[LDA] HfMoSe3Te (P3m1): electronic DOS in a window of about ±0.2 eV centered on the Fermi energy = 0.367 states/eV per atom
[LDA] Ni3Sn2Sb2 (Cm), +1% biaxial strain in the (001) plane: electronic DOS in a window of about ±0.2 eV centered on the Fermi energy = 0.414 states/eV per atom, total energy per atom referenced to zero strain = 1.949 meV per atom, average in-plane stress (tensile positive) = 1.792 GPa
[PBEsol] LaAu3SiAl (P2/m): electronic DOS in a window of about ±0.2 eV centered on the Fermi energy = 0.369 states/eV per atom
[r²SCAN] TiTa2NbN4 (R3m), external pressure of 8 GPa: electronic DOS in a window of about ±0.2 eV centered on the Fermi energy = 0.406 states/eV per atom
[PBE] A15 V3Au (Pm-3n): electronic DOS in a window of about ±0.2 eV centered on the Fermi energy = 1.777 states/eV per atom
[r²SCAN] B1 indium phosphide: electronic DOS in a window of about ±0.2 eV centered on the Fermi energy = 0.490 states/eV per atom, average electron speed at the Fermi level = 7.133 10⁵ m/s
[LDA] 6R-calcium disilicide (R-3m): electronic DOS in a window of about ±0.2 eV centered on the Fermi energy = 0.176 states/eV per atom
[PBEsol] TaCuBr2F (Pmmm) (remark: doubtful: a missing or small moment may come from starting with too little spin, or none): electronic DOS in a window of about ±0.2 eV centered on the Fermi energy = 0.545 states/eV per atom
[LAK] Pt2Pd3Ge2Si3 (P3m1), external pressure of 2.5 GPa: electronic DOS in a window of about ±0.2 eV centered on the Fermi energy = 0.377 states/eV per atom
[PBEsol] Ti4NbN5 (C2/m): electronic DOS in a window of about ±0.2 eV centered on the Fermi energy = 0.413 states/eV per atom
[LDA] GaHg (P213), +1% [001] uniaxial strain: electronic DOS in a window of about ±0.2 eV centered on the Fermi energy = 0.447 states/eV per atom
[PBEsol] LiMgSn (P63/mmc): electronic DOS in a window of about ±0.2 eV centered on the Fermi energy = 0.421 states/eV per atom